Simulation summary

- Cu thermal ALD on the Cu(111) surface with Cu(acac)2 as the precursor and (CH₃)₃CNH₂ as the co-reactant, doses: 10 Pa for 2 s then 100 Pa for 10 s, with 5 s purges, acac: acetylacetonate: a mean-field microkinetic model on r²SCAN+rVV10//rev-vdW-DF2 (worse than guessing on published processes) (remark: this model missed its lab check; the precursor already loosens a ligand as it lands; the model has no sink for the precursor's carbon, so any that stays limits growth; no growth of Cu, with solid C favoured; that may be false, as this functional puts deposition too far uphill) net growth per cycle of copper at a deposition temperature of 200 °C 0.00 atoms/nm², net growth per cycle of copper at a deposition temperature of 300 °C 0.00 atoms/nm², net growth per cycle of copper at a deposition temperature of 400 °C 0.00 atoms/nm²
- non-crystalline In–Ga–Zn oxide with [In]:[Ga]:[Zn] = 1:3:2, Ga atom (bonded to 4 O; 3.90 Å from the defect) at an O vacancy holding two H (charge +2; as one H on metal and a hydroxyl; the missing O was bonded to 1 Ga and 3 Zn; nearest metals Zn at 1.8 Å, Zn at 1.9 Å, Ga at 2.2 Å, Zn at 2.9 Å and Ga at 3.3 Å): r2SCAN (remark: not checked against measurements; a learned potential made the glass; without the cell's charged background, about 0.2 eV higher per unit of positive charge; with the core hole its sign may differ) initial-state Ga 1s binding energy relative to the average for gallium in the defect-free film -0.19 eV, Ga 1s binding energy shift in the initial-state approximation, relative to the same atom without the defect -0.10 eV